{"compound": "SiTa2V3", "space_group": "P6_3/mmc", "system": "r2SCAN structure", "method": "LAK + Boltzmann transport with a constant mean free path", "remark": "the same calculation in r2SCAN missed its lab check", "ordinary low-field Hall coefficient RH for B ∥ a at 295 K (negative for electrons) [×10⁻¹⁰ m³/C]": 3.70, "RH (ordinary, B → 0, B ∥ c, T = 295 K, negative if electron-like) [×10⁻¹⁰ m³/C]": -3.44, "direction-averaged ordinary low-field Hall coefficient RH at 295 K (negative for electrons) [×10⁻¹⁰ m³/C]": 1.32}
{"compound": "B3C4Lu4", "space_group": "P-1", "system": "r2SCAN structure, axes a < b < c", "method": "r²SCAN+SOC + Boltzmann transport with a constant mean free path", "remark": "the same calculation in r2SCAN missed its lab check; the mean Hall coefficient's sign depends on the scattering that is assumed; so anisotropic that a polycrystal's value can lie far from the mean", "direction-averaged ordinary low-field Hall coefficient RH at 295 K (negative for electrons) [×10⁻¹⁰ m³/C]": 0.289}
{"compound": "CGe3Mo5", "space_group": "P6_3/mcm", "system": "r2SCAN structure", "method": "LAK + Boltzmann transport with a constant mean free path", "remark": "the same calculation in r2SCAN missed its lab check; so anisotropic that a polycrystal's value can lie far from the mean", "ordinary low-field Hall coefficient RH for B ∥ a at 295 K (negative for electrons) [×10⁻¹⁰ m³/C]": 1.03, "RH (ordinary, B → 0, B ∥ c, T = 295 K, negative if electron-like) [×10⁻¹⁰ m³/C]": -7.49, "direction-averaged ordinary low-field Hall coefficient RH at 295 K (negative for electrons) [×10⁻¹⁰ m³/C]": -1.81}
{"compound": "tetragonal PSn", "system": "r2SCAN structure", "method": "HSE06 + Boltzmann transport with a constant relaxation time", "remark": "the same calculation in r2SCAN missed its lab check on Hall coefficients for a constant mean free path; so anisotropic that a polycrystal's value can lie far from the mean", "ordinary low-field Hall coefficient RH for B ∥ a at 295 K (negative for electrons) [×10⁻¹⁰ m³/C]": -3.24, "RH (ordinary, B → 0, B ∥ c, T = 295 K, negative if electron-like) [×10⁻¹⁰ m³/C]": -2.21, "direction-averaged ordinary low-field Hall coefficient RH at 295 K (negative for electrons) [×10⁻¹⁰ m³/C]": -2.90}
{"compound": "full-Heusler GeLiPd2", "system": "r2SCAN structure", "method": "LAK + Boltzmann transport with a constant mean free path", "remark": "the same calculation in r2SCAN missed its lab check; the lattice has imaginary phonons at 295 K in one or more functionals", "ordinary RH (295 K, B → 0) [×10⁻¹⁰ m³/C]": 0.035}
{"compound": "LiSr2Ge3", "space_group": "Fmmm", "system": "r2SCAN structure, axes a < b < c", "method": "r²SCAN + Boltzmann transport with a constant relaxation time", "remark": "this method missed its lab check on Hall coefficients for a constant mean free path; the mean Hall coefficient's sign depends on the scattering that is assumed; so anisotropic that a polycrystal's value can lie far from the mean", "ordinary low-field Hall coefficient RH for B ∥ a at 295 K (negative for electrons) [×10⁻¹⁰ m³/C]": -3.96, "ordinary low-field Hall coefficient RH for B ∥ b at 295 K (negative for electrons) [×10⁻¹⁰ m³/C]": -19.3, "RH (ordinary, B → 0, B ∥ c, T = 295 K, negative if electron-like) [×10⁻¹⁰ m³/C]": 59.3, "direction-averaged ordinary low-field Hall coefficient RH at 295 K (negative for electrons) [×10⁻¹⁰ m³/C]": 12.0}
{"compound": "Hf5In4Rh2", "space_group": "Pbam", "system": "r2SCAN structure, axes c < a < b", "method": "PBEsol + Boltzmann transport with a constant relaxation time", "remark": "the same calculation in r2SCAN missed its lab check on Hall coefficients for a constant mean free path; the mean Hall coefficient's sign depends on the scattering that is assumed; may not be converged; so anisotropic that a polycrystal's value can lie far from the mean", "ordinary low-field Hall coefficient RH for B ∥ a at 295 K (negative for electrons) [×10⁻¹⁰ m³/C]": -4.92, "ordinary low-field Hall coefficient RH for B ∥ b at 295 K (negative for electrons) [×10⁻¹⁰ m³/C]": -2.48, "RH (ordinary, B → 0, B ∥ c, T = 295 K, negative if electron-like) [×10⁻¹⁰ m³/C]": -3.96, "direction-averaged ordinary low-field Hall coefficient RH at 295 K (negative for electrons) [×10⁻¹⁰ m³/C]": -3.78}
{"compound": "PdSe", "space_group": "P4_2/m", "system": "r2SCAN structure", "method": "r²SCAN+SOC + Boltzmann transport with a constant mean free path", "remark": "the same calculation in r2SCAN missed its lab check; its Fermi surface is small, so slight doping could change this greatly; it has a gap, or nearly one, in some functional, so may be no metal", "ordinary low-field Hall coefficient RH for B ∥ a at 295 K (negative for electrons) [×10⁻¹⁰ m³/C]": -15.5, "RH (ordinary, B → 0, B ∥ c, T = 295 K, negative if electron-like) [×10⁻¹⁰ m³/C]": -53.7, "direction-averaged ordinary low-field Hall coefficient RH at 295 K (negative for electrons) [×10⁻¹⁰ m³/C]": -28.2}
{"compound": "BaNiO3-type BaSe3Zr", "system": "r2SCAN structure", "method": "LAK + Boltzmann transport with a constant mean free path", "remark": "the same calculation in r2SCAN missed its lab check; without dispersion, so weakly bound layers or chains may lie too far apart; its Fermi surface is small, so slight doping could change this greatly; it has a gap, or nearly one, in some functional, so may be no metal; the mean Hall coefficient's sign depends on the scattering that is assumed; may not be converged", "ordinary low-field Hall coefficient RH for B ∥ a at 295 K (negative for electrons) [×10⁻¹⁰ m³/C]": -3140, "RH (ordinary, B → 0, B ∥ c, T = 295 K, negative if electron-like) [×10⁻¹⁰ m³/C]": -4100, "direction-averaged ordinary low-field Hall coefficient RH at 295 K (negative for electrons) [×10⁻¹⁰ m³/C]": -3460}
{"compound": "ScNi4Sn", "space_group": "F-43m", "system": "r2SCAN structure", "method": "PBEsol + Boltzmann transport with a constant relaxation time", "remark": "the same calculation in r2SCAN missed its lab check on Hall coefficients for a constant mean free path", "ordinary RH (295 K, B → 0) [×10⁻¹⁰ m³/C]": 1.90}
{"compound": "D022 NbPd3", "space_group": "I4/mmm", "system": "r2SCAN structure", "method": "r²SCAN+SOC + Boltzmann transport with a constant mean free path", "remark": "the same calculation in r2SCAN missed its lab check", "ordinary low-field Hall coefficient RH for B ∥ a at 295 K (negative for electrons) [×10⁻¹⁰ m³/C]": 0.572, "RH (ordinary, B → 0, B ∥ c, T = 295 K, negative if electron-like) [×10⁻¹⁰ m³/C]": 0.095, "direction-averaged ordinary low-field Hall coefficient RH at 295 K (negative for electrons) [×10⁻¹⁰ m³/C]": 0.413}
{"compound": "eta-Ni3Ti", "system": "r2SCAN structure", "method": "HSE06 + Boltzmann transport with a constant mean free path", "remark": "the same calculation in r2SCAN missed its lab check; a component's sign depends on the scattering that is assumed", "ordinary low-field Hall coefficient RH for B ∥ a at 295 K (negative for electrons) [×10⁻¹⁰ m³/C]": -6.61, "RH (ordinary, B → 0, B ∥ c, T = 295 K, negative if electron-like) [×10⁻¹⁰ m³/C]": 19.5, "direction-averaged ordinary low-field Hall coefficient RH at 295 K (negative for electrons) [×10⁻¹⁰ m³/C]": 2.10}